DFT results

BPSG with an atomic ratio B:P:Si = 3:2:14 (modeled as Si$_{28}$B$_{6}$P$_{4}$O$_{75}$), reaction P-O + HBr → P-Br + H-O of one molecule with one P-O bond, at one 1.58 Å bond picked for a low transition state and for a low product, with the attacked P bonded to 4 O, and the leaving O to 1 P and 1 Si at an angle of 137° to the bond, with the molecule beside it, before it reacts by r2SCAN+rVV10 (remark: the glass is a bond-switching model) -> distance from the attacked P to the leaving O 1.56 Å, distance from the attacked P to the molecule's Br 3.65 Å, distance from the molecule's Br to the transferred H 1.49 Å, distance from the leaving O to the transferred H 3.94 Å